First-principles data

1. hexagonal Mg2Ni in P6222, -1.2% biaxial strain in the (11-20) plane: PBE out-of-plane strain normal to (11-20) 0.872 %
2. ordered Si<sub>0.5</sub>Ge<sub>0.25</sub>Sn<sub>0.25</sub> in P3m1, No. 156, +1.6% equibiaxial strain in (11-20): r2SCAN out-of-plane strain normal to (11-20) -1.142 %
3. SnGe4STe4 in R3m, -1.5% biaxial strain in the (11-20) plane: rev-vdW-DF2 out-of-plane strain normal to (11-20) 0.736 %
4. GaAlPAs in R3m, No. 160, -0.5% equibiaxial strain in (11-20): PBEsol out-of-plane strain normal to (11-20) 0.302 %
5. In<sub>2</sub>GaAlO<sub>6</sub> in R3, No. 146, -0.75% equibiaxial strain in (11-20): PBEsol out-of-plane strain normal to (11-20) 0.558 %
6. ZrNb<sub>2</sub>MoN<sub>4</sub> in P-3m1, No. 164, -1% equibiaxial strain in (11-20): PBEsol out-of-plane strain normal to (11-20) 0.903 %
7. LuNi5 in P6/mmm, -2.4% biaxial strain in the (11-20) plane: PBEsol out-of-plane strain normal to (11-20) 2.183 %
8. t-tellurium, +1.5% equibiaxial strain in (11-20): PBE+D3(BJ) out-of-plane strain normal to (11-20) -1.159 %